First-principles data

crystal; space group; theory; zero-frequency electronic refractive index; ε_∞; n(589 nm); photon energy at which the direct absorption coefficient reaches 1 μm⁻¹ [eV]; theoretical E_onset − E_g [eV]; photon energy at which the direct absorption coefficient reaches 10 μm⁻¹ [eV]
AsCrSe; P2_13; r2SCAN shifted to the HSE06 gap; 3.65; 13.3; 5.19; 1.88; 0.38; 2.11